Simulation summary

An O atom (bonded to 1 In, 1 Ga and 1 Zn; 3.81 Å from the defect) at interstitial H (charge -1; as a hydroxyl; nearest metals Ga at 2.4 Å, Zn at 2.7 Å, In at 2.7 Å, In at 2.9 Å and Ga at 2.9 Å) in low-density non-crystalline InGaZnO4 (mass density 4.75 g/cm³) was studied in r²SCAN (remark: such values missed their lab check; a learned potential made the glass; it may ionize in a larger cell; metals trap two of the electrons, and in HSE06 such forms are almost never as stable as charge +1), where its nuclear quadrupole coupling constant C_Q of ¹⁷O equals 5.19 MHz and its quadrupolar asymmetry equals 0.35.
Within r²SCAN, an O atom (bonded to 3 Ga; 3.78 Å from the defect) at an O vacancy holding one H (charge +1; as H on metal; the missing O was bonded to 3 Ga; nearest metals Ga at 1.8 Å, Ga at 2.0 Å, Ga at 2.0 Å, Zn at 3.2 Å and Ga at 3.4 Å) in non-crystalline Ga-Zn oxide of metal composition Ga:Zn = 5:1 (remark: such values missed their lab check; a learned potential made the glass; includes a lasting rearrangement of the glass) is found to have a nuclear quadrupole coupling constant C_Q of ¹⁷O of 5.46 MHz and a quadrupolar asymmetry of 0.70.